Simulation summary

With r2SCAN+rVV10, we obtain for C10H10N2O4 (P-1) an average Bader volume of C of 8.3 Å³, an average Bader volume of H of 6.0 Å³, an average Bader volume of O of 14.8 Å³ and an average Bader volume of N of 19.9 Å³.
With r2SCAN+rVV10, we obtain for monoclinic SrAgSnTe$_3$ (P2$_1$/m, No. 11) an average Bader volume of Ag of 20.8 Å³, an average Bader volume of Sr of 20.5 Å³, an average Bader volume of Sn of 22.8 Å³ and an average Bader volume of Te of 40.6 Å³.
Calculations on rhombohedral K$_6$PbBr$_8$ (R-3, No. 148) with r2SCAN+rVV10 yield an average Bader volume of K of 21.7 Å³, an average Bader volume of Pb of 24.6 Å³ and an average Bader volume of Br of 42.5 Å³.
With r2SCAN+rVV10, we obtain for K2SrCeSe4 (P2/m) an average Bader volume of K of 21.9 Å³, an average Bader volume of Sr of 19.3 Å³, an average Bader volume of Ce of 20.0 Å³ and an average Bader volume of Se of 41.2 Å³.
With r2SCAN+rVV10, we obtain for triclinic C$_{12}$H$_{17}$BO$_4$S (P-1, No. 2) an average Bader volume of C of 8.9 Å³, an average Bader volume of H of 6.7 Å³, an average Bader volume of B of 2.2 Å³, an average Bader volume of O of 14.9 Å³ and an average Bader volume of S of 26.8 Å³.
With r2SCAN+rVV10, we obtain for trigonal Rb$_3$Mg$_2$SnBr$_9$ (P-3m1, No. 164) an average Bader volume of Rb of 31.3 Å³, an average Bader volume of Mg of 5.9 Å³, an average Bader volume of Sn of 21.2 Å³ and an average Bader volume of Br of 39.9 Å³.
Calculations on monoclinic Al$_4$SnS$_7$ (Pc, No. 7) with DFT (r2SCAN) yield an average Bader volume of Al of 5.2 Å³, an average Bader volume of Sn of 30.1 Å³ and an average Bader volume of S of 32.7 Å³.
With DFT (r2SCAN), we obtain for CaTaNbIr2 (I-4m2) an average Bader volume of Ca of 13.8 Å³, an average Bader volume of Ta of 16.4 Å³, an average Bader volume of Nb of 15.6 Å³ and an average Bader volume of Ir of 28.6 Å³.
With DFT (r2SCAN), we obtain for ThRh2Ga (P63/mmc) an average Bader volume of Th of 21.2 Å³, an average Bader volume of Rh of 19.5 Å³ and an average Bader volume of Ga of 15.0 Å³.
With DFT (r2SCAN), we obtain for Al6Am4O12Te (I-43m) an average Bader volume of Al of 3.5 Å³, an average Bader volume of Am of 26.0 Å³, an average Bader volume of O of 18.6 Å³ and an average Bader volume of Te of 61.9 Å³.
With r2SCAN+rVV10, we obtain for monoclinic C$_8$H$_{12}$Cl$_2$CuN$_6$ (P2$_1$/c, No. 14) an average Bader volume of Cu of 11.0 Å³, an average Bader volume of C of 8.4 Å³, an average Bader volume of N of 12.9 Å³, an average Bader volume of H of 5.8 Å³ and an average Bader volume of Cl of 30.0 Å³.
With DFT (r2SCAN), we obtain for Ta2Pd9Zn (P4/mmm) an average Bader volume of Ta of 12.8 Å³, an average Bader volume of Pd of 15.8 Å³ and an average Bader volume of Zn of 11.9 Å³.
With r2SCAN+rVV10, we obtain for orthorhombic K$_2$Ag$_2$HfTe$_4$ (C222, No. 21) an average Bader volume of K of 23.7 Å³, an average Bader volume of Ag of 24.2 Å³, an average Bader volume of Hf of 16.5 Å³ and an average Bader volume of Te of 46.1 Å³.
Calculations on CaAgGa3 (Cmcm) with DFT (r2SCAN) yield an average Bader volume of Ca of 14.8 Å³, an average Bader volume of Ag of 24.5 Å³ and an average Bader volume of Ga of 20.3 Å³.
Calculations on cubic RhAu$_7$ (Fm-3m, No. 225) with DFT (r2SCAN) yield an average Bader volume of Rh of 15.8 Å³ and an average Bader volume of Au of 17.2 Å³.
Calculations on monoclinic Na$_3$YSc$_2$Te$_6$ (C2/m, No. 12) with r2SCAN+rVV10 yield an average Bader volume of Na of 10.0 Å³, an average Bader volume of Y of 16.2 Å³, an average Bader volume of Sc of 12.0 Å³ and an average Bader volume of Te of 47.0 Å³.
Calculations on orthorhombic NbO$_2$F (Amm2, No. 38) with DFT (r2SCAN) yield an average Bader volume of Nb of 9.1 Å³, an average Bader volume of O of 16.7 Å³ and an average Bader volume of F of 14.5 Å³.
Calculations on orthorhombic VCrNi$_6$ (Amm2, No. 38) with DFT (r2SCAN) yield an average Bader volume of V of 9.4 Å³, an average Bader volume of Cr of 10.1 Å³ and an average Bader volume of Ni of 11.5 Å³.
With DFT (r2SCAN), we obtain for monoclinic Dy$_2$Te$_4$O$_{11}$ (C2/c, No. 15) an average Bader volume of Dy of 12.9 Å³, an average Bader volume of Te of 17.4 Å³ and an average Bader volume of O of 13.7 Å³.
Calculations on trigonal EuMg$_2$Bi$_2$ (P-3m1, No. 164) with r2SCAN+rVV10 yield an average Bader volume of Eu of 23.2 Å³, an average Bader volume of Mg of 8.3 Å³ and an average Bader volume of Bi of 57.1 Å³.
With r2SCAN+rVV10, we obtain for monoclinic Rb$_2$La$_2$PaS$_6$ (C2/m, No. 12) an average Bader volume of Rb of 29.3 Å³, an average Bader volume of La of 21.6 Å³, an average Bader volume of Pa of 20.5 Å³ and an average Bader volume of S of 35.6 Å³.
With DFT (r2SCAN), we obtain for tetragonal ZrTa$_4$Mo$_5$ (P4/mmm, No. 123) an average Bader volume of Zr of 14.6 Å³, an average Bader volume of Ta of 15.6 Å³ and an average Bader volume of Mo of 18.6 Å³.
Calculations on cubic NaCaRhH$_6$ (F-43m, No. 216) with DFT (r2SCAN) yield an average Bader volume of Na of 8.7 Å³, an average Bader volume of Ca of 13.4 Å³, an average Bader volume of Rh of 17.3 Å³ and an average Bader volume of H of 8.7 Å³.
With r2SCAN+U, we obtain for triclinic Nd$_2$Co(SO$_4$)$_2$(TeO$_3$)$_2$ (P-1, No. 2) an average Bader volume of Nd of 16.2 Å³, an average Bader volume of Co of 8.9 Å³, an average Bader volume of Te of 20.0 Å³, an average Bader volume of S of 3.5 Å³ and an average Bader volume of O of 15.4 Å³.